formula	space group	method	lowest zone-center optical phonon frequency (negative if imaginary) [cm^-1]
Zr5NbC5	No. 12	SevenNet-0 (machine-learned potential)	-111.7
Fe8Ni	I4/mmm	EAM (force field)	88.78
PdSnS	No. 198	GGA-PBEsol	81.26
CuBSe2	Pna21	SevenNet-l3i5 (machine-learned potential)	48.29
W7Ag	No. 65	PET-MAD-S 1.6 (machine-learned potential)	20.90
Ru4GeSi3	No. 123	GGA-PBEsol	80.97
NiAu5Cu6	No. 65	GGA-PBEsol	63.82
ScZr5Zn4	No. 123	GGA-PBEsol	54.35
Ti3Mo2Al	P4/mmm	GGA-PBEsol	101.0
TaTi2SiC4	No. 156	GGA-PBEsol	74.86
Mg2Pb3S4Se	No. 166	PET-MAD-S 1.6 (machine-learned potential)	34.33
NaCaP	No. 216	PET-OMat-S (machine-learned potential)	194.1
Cd4HgS4Se	No. 160	Stillinger-Weber (force field)	41.83
LaRuSn3	No. 107	GGA-PBEsol	72.66
Zr3NO	No. 148	GGA-PBEsol	138.5
Rh2Pt3	No. 139	PET-MAD-S 1.6 (machine-learned potential)	67.02
YAgAl4Ge2	No. 166	SevenNet-0 (machine-learned potential)	26.53
Au3InGaSb	No. 11	MACE-MPA-0 (machine-learned potential)	32.03
Pt5Zn2Al	No. 55	PET-OMat-S (machine-learned potential)	38.16
Ba2SrS3	No. 71	GGA-PBEsol	78.32
Mg3Rh2Cu	P4/mmm	GGA-PBEsol	104.7
Nb2RuTe4	No. 12	GGA-PBEsol	68.40
KAuTe2	No. 127	GGA-PBEsol	16.75
LaMn2GeSi	No. 107	SevenNet-0 (machine-learned potential)	105.1
Ta2Nb2Ru	I4/mmm	GGA-PBEsol	87.68
TiCo8	I4/mmm	PET-OMat-S (machine-learned potential)	147.2
ScInSe2	No. 160	SevenNet-0 (machine-learned potential)	41.05
Mg2SeTe	No. 123	SevenNet-0 (machine-learned potential)	10.71
Pd4Te	P-421c	MACE-MPA-0 (machine-learned potential)	32.83
MgZr2N3	No. 62	GGA-PBEsol	118.0
HfTiCoIn	No. 99	PET-OMat-S (machine-learned potential)	80.55
CrIr4	I4/m	GGA-PBEsol	122.3